DFT results

r2SCAN run on Ta2LiAgS6 (space group No. 65), under an applied pressure of 6 GPa finished: distance from tantalum to the furthest atom in its first coordination sphere = 2.402 angstrom, ΔV/V = -6.189 %
PBE0@PBE run on GaAlSb2 (space group P3m1), +0.75% uniaxial strain along [11-20] finished: calculated minimum direct band gap = 1.513 eV
LDA run on HgNa2O2 (space group No. 139), +2.4% shear deformation between [100] and [001] (remark: doubtful) finished: lowest optical phonon frequency at Γ (imaginary shown as negative) = 103.7 cm⁻¹
PBEsol run on Pd3Na2Se4 (space group No. 70) finished: E_f = -0.57 eV/atom
PBEsol run on Hf3SrBa2O9 (space group No. 123) finished: calculated minimum direct band gap = 3.806 eV
r2SCAN run on ordered Zn0.5Hg0.5S0.5Se0.5 (space group No. 25), -3% (001) biaxial strain finished: distance from zinc to the furthest atom in its first coordination sphere = 2.438 angstrom, out-of-plane strain normal to (001) = 3.914 %
PBEsol run on AlGaYN3 (space group No. 44) finished: hole effective mass mh* harmonically averaged over directions = 0.436 m_0
PBEsol run on ordered In0.4Ga0.4Al0.2As (space group No. 8), uniaxially strained by +1.5% along [001], zero transverse strain finished: E_strain = 1.530 meV/atom, axial stress under uniaxial loading (tensile positive) = 1.392 GPa